Simulation summary

Formula	Case	Theory	Remark	Isotropic hyperfine parameter a for ²⁷Al [MHz]	Axial part b of the aluminum-27 hyperfine interaction (A∥ = A_iso + 2b) [MHz]
alpha-Al2O3	aluminum-site vacancy, charge 0, spin 3/2, about C3 symmetry, nucleus: Al with 6 O at 1.85 to 1.97 Å, 4.0 Å from the atom with the most spin, mean of 3 alike	DD-PBE0 on HSE06 geometries	the ground state is unsure; the isotropic part lacks core polarization	1.67	0.61
wurtzite AlN	interstitial hydrogen atom paired with a native nitrogen interstitial, charge -1, spin 1/2, about Cs symmetry, nucleus: Al with 5 N at 1.93 to 2.00 Å, 1.93 Å from the atom with the most spin	r²SCAN on HSE06 geometries	this charge is never the stable one; the isotropic part lacks core polarization	-3.57	5.11